Calculated properties

Task: estimate the r2SCANh result for Al1 Ga1 In2 Se2 Te2 (space group P1, no. 1).
Answer: theoretical energy band gap 1.18 eV

Q: What does HSE06 hybrid DFT give for Ag1 Ge2 Pd1 Y1 (space group I-4m2, no. 119) (remark: without LO-TO splitting)?
A: The highest optical phonon frequency at Γ is 279 cm⁻¹.